Simulation summary

crystal; symmetry; theory; result
Sc2Pd5Ge; Pbam; r2SCAN; "Re(ε) at 633 nm 6.5; imaginary part of the dielectric function at 633 nm 21"
triclinic C13H13BrO3S; P-1; r2SCAN; r2SCAN-calculated gap in the absence of spin-orbit effects 3.52 eV